Q: What does r2SCAN+rVV10 give for a surface Si atom (bonded to 3 N, and to N of the adsorbate; 1.3 Å below the adsorbate-free surface's top heavy atom) beside intact adsorbed Hf(NMe2)4 on amorphous Si3N4 with 4.3 NH2 and 4.3 NH per nm² (coverage 0.86 per nm²) (remark: one small patch, and a learned potential made the glass; the surface is metastable, as it has a lower form; a bond of the surface opens)?
A: The minimum Si–N bond length is 1.70 Å, the distance from Si to its farthest bonded N neighbor is 1.76 Å and the bond length between surface Si and adsorbate N is 1.83 Å.

Task: estimate the r2SCAN+rVV10 result for a Si atom (bonded to 2 N and 2 C) of intact adsorbed SiMe2(NMe2)2 on monoclinic HfO2(-111) fluorinated to 18.3 F atoms/nm² (adsorbate coverage of 0.76 per nm²) (remark: the surface is metastable, as it has a lower form; a bond of the surface opens).
Answer: minimum Si–N bond length 1.78 Å, distance from Si to its farthest bonded N neighbor 1.81 Å, minimum Si–C bond length 1.85 Å, distance from Si to its farthest bonded C neighbor 1.86 Å and vertical distance above the highest heavy atom of the adsorbate-free surface 3.0 Å

Q: What does r2SCAN+rVV10 give for a surface Si atom (bonded to 4 N; 2.6 Å below the surface's top heavy atom) of amorphous Si2N2O with 1.7 NH2, 3.4 OH and 3.4 NH per nm² (remark: one small patch, and a learned potential made the glass; the surface is metastable, as it has a lower form)?
A: The minimum Si–N bond length is 1.71 Å and the distance from Si to its farthest bonded N neighbor is 1.78 Å.

Q: What does r2SCAN+rVV10 give for a Si atom (in C6H18N3Si; bonded to 3 N, and to 2 Rh of the surface) of reacted SiH(NMe2)3 (split into C6H18N3Si (on Rh) and H (on Rh)) on uncovered (111) face of rhodium (adsorbate coverage of 1.01 per nm²) (remark: other products may be lower)?
A: The minimum Si–N bond length is 1.73 Å, the distance from Si to its farthest bonded N neighbor is 1.83 Å, the shortest Si–Rh_surf bond distance is 2.30 Å, the longest Si–Rh bond length to the surface is 2.64 Å and the vertical distance above the highest heavy atom of the adsorbate-free surface is 2.1 Å.